PBEsol on HSE06 bands + spin-orbit coupling gives monoclinic CaC2-III an orientation-averaged electron mobility at room temperature of 48.48 cm2/V·s.
HSE06 hybrid DFT gives bixbyite Al2O3 [Ia-3] a calculated VBM–CBM gap of 7.37 eV. In experiments on Al2O3 (α, R-3c), the band gap is 8.8 eV (direct).
DFT (PBEsol) gives CdHgZn2S4 [Cm] (+0.75% uniaxial strain along [010]) a total energy per atom referenced to zero strain of 0.246 meV/atom and a uniaxial stress (+ tensile, − compressive) of 0.479 GPa.
DFT (PBEsol) predicts that Nb3HfCN3 [I4mm] has a bulk modulus K of 313 GPa.
r2SCAN meta-GGA gives MgZnGeSiP4 [I-4] a directional harmonic mean hole mass ⟨1/mh*⟩⁻¹ of 0.342 m_e, an ω_max(Γ) of the simulation cell of 460.8 1/cm and an E_mix (ref. Zn2GeSiP4 and Mg2GeSiP4, both I-4) of 17.25 meV/atom.
PET-OMat-S (machine-learned potential) predicts that RuPSe [P2_1/c] (+1.5% biaxial strain in the (001) plane) has a total energy per atom referenced to zero strain of 8.720 meV/atom and an average in-plane normal stress (+ tensile, − compressive) of 5.363 GPa.
optB86b-vdW predicts that WPtNi [I4mm] has a product of resistivity and electron mean free path in the ab plane of 6.479 10⁻¹⁶ Ω m² and a product of resistivity and electron mean free path along the c direction of 9.930 10⁻¹⁶ Ω m².
r2SCAN meta-GGA gives Fr2K2OCl2 [I4/mmm] an ω_max(Γ) of the simulation cell of 266.1 1/cm.
r2SCAN meta-GGA predicts that Zr4Al5B3 [P-6m2] has an E_form of -0.44 eV atom⁻¹.
HSE06 hybrid DFT gives Ir4Ga3Ge [P4/mmm] an E_form of -0.42 eV atom⁻¹.
HSE06 hybrid DFT predicts that In3AlPAs3 [R3m] (-1.5% uniaxial strain along [1-100]) has a calculated VBM–CBM gap of 1.01 eV.
HSE06 hybrid DFT predicts that Fe2PtPd [P4/mmm] (+1.6% biaxial strain in the (001) plane) (remark: without LO-TO splitting) has a highest optical phonon frequency at Γ of 229 1/cm.